DFT-r2SCAN run on V20Si4C7P [Cmm2] finished: heat of formation = -0.61 eV/atom
HSE06+D3 run on Cu2BeSiTe4 [I-42m] finished: heat of formation = -0.18 eV/atom
DFT-r2SCAN run on LiAg3In [R-3m] finished: heat of formation = -0.13 eV/atom
DFT-PBEsol run on Zr4Pd2O [Fd-3m] finished: heat of formation = -1.23 eV/atom
DFT-HSE06 run on SrGa2Ge2O8 [P21/c] finished: heat of formation = -2.11 eV/atom
DFT-r2SCAN run on GdNi2Zn3 [P6/mmm] finished: heat of formation = -0.38 eV/atom
r²SCAN+rVV10 run on CsGaP [C2/m] finished: heat of formation = -0.41 eV/atom
DFT-r2SCAN run on Zr2Nb2C3 [R-3m] finished: heat of formation = -0.82 eV/atom